Calculations on Sc substituting for Hf in HfSnS4 [P2/m] (under +1.5% of biaxial strain in the (100) plane ({0001} on the underlying hexagonal axes), 1 in 4) with PET-MAD-S 1.6+D3(BJ) (machine-learned potential) yield a substitutional energy of 0.60 eV.
Calculations on As substituting for Si (site 2 of 2) in R8 Si [R-3] (1 in 32) with DFT (PBE) (remark: doubtful) yield a substitutional energy of 0.49 eV.
Calculations on As incorporated on the Te sublattice (site 5 of 6) in a sheet of InSb₃Te₆ (on 1 of 12 sublattice sites) with DFT (PBEsol) yield a substitutional energy of 0.73 eV.
With MACE-MPA-0 (machine-learned potential), we obtain for Si incorporated on the N sublattice in scandium nitride (ScN) [I4/mmm, tetragonal] (biaxial ε_∥ = -3% on (001), doping level 1/16) a substitutional energy of 7.25 eV.
With vdW-DF-cx, we obtain for As incorporated on the Sn sublattice (next to 3 Ge and 1 Sn) in Sn₃Ge₂Si [P3m1, trigonal] (on 1 of 12 sublattice sites) (remark: doubtful: it includes the strain energy of another functional's geometry) a substitutional energy of 0.51 eV.
Calculations on Si incorporated on the Al sublattice in intermetallic WOs₂Al [Fm3̄m, cubic] (on 1 of 8 sublattice sites) with DFT (PBE) yield a substitutional energy of 0.84 eV.
Calculations on Si incorporated on the Ga sublattice (6-fold site) in alpha-Ga₄GeO₈ (on 1 of 8 sublattice sites) with DFT (PBEsol) (remark: doubtful: it includes the strain energy of another functional's geometry) yield a substitutional energy of -0.52 eV.
With r2SCAN meta-GGA, we obtain for Cl incorporated on the O sublattice in B1 MgO (on 1 of 16 sublattice sites) (remark: doubtful: it includes the strain energy of another functional's geometry) a substitutional energy of 8.30 eV.
With rev-vdW-DF2, we obtain for Ta incorporated on the W sublattice in WMoSe₂Te₂ [P3m1, trigonal] (on 1 of 4 sublattice sites) a substitutional energy of -0.73 eV.
Calculations on Te incorporated on the P sublattice in zinc-blende GaP [F4̄3m, cubic] (on 1 of 27 sublattice sites) with r2SCAN+rVV10 yield a substitutional energy of 1.78 eV.
Calculations on F incorporated on the O sublattice (site 1 of 5) in ordered W₀.₇₅Mo₀.₂₅O₃ [Amm2, orthorhombic] (on 1 of 24 sublattice sites) with DFT (PBEsol) (remark: doubtful: it includes the strain energy of another functional's geometry) yield a substitutional energy of -1.24 eV.
Calculations on Se substituting for S in ZrSiS [P4/nmm] (1 in 8) with PET-MAD-S 1.6 (machine-learned potential) yield a substitutional energy of 0.59 eV.
With DFT (PBE), we obtain for Mg incorporated on the Na sublattice in antifluorite Na₂O (on 1 of 32 sublattice sites) a substitutional energy of -0.60 eV.
Calculations on Au incorporated on the Li sublattice in intermetallic LiAl [I4₁/amd, tetragonal] (biaxial ε_∥ = -0.75% on (001), doping level 1/16) with PET-OMat-S (machine-learned potential) yield a substitutional energy of -0.32 eV.
Calculations on As substituting for Ge (site 4 of 9) in Ge9Si [R3m] (1 in 36) with PBE+D3 (remark: doubtful: it includes the strain energy of another functional's geometry) yield a substitutional energy of 0.19 eV.
Calculations on Ga incorporated on the Cd sublattice in cadmium zinc oxide (CdZn₂O₃) [P3m1, trigonal] (on 1 of 4 sublattice sites) with PET-OMAD-S (machine-learned potential) yield a substitutional energy of -2.03 eV.